First-principles data

Crystal	Symmetry	System	Method	Remark	Result
gas-phase dissociation ZnMe(NHMe) → ZnMe + NHMe	-	-	ωB97M-V//ωB97X-D3(BJ)	not checked against measurements	BDE at 0 K 3.25 eV
TaC	Fm-3m	Li migration by the interstitial mechanism	DFT (r2SCAN)	-	net atomic charge of Li from Bader analysis, lowest-energy state 0.75 e; magnetic moment of Li in the lowest-energy state 0.0 μB; relaxation volume in the lowest-energy state 8.4 Å3; d_min(Li-C) in the lowest-energy configuration 1.91 angstrom; d_min(Li-Ta) in the lowest-energy configuration 2.19 angstrom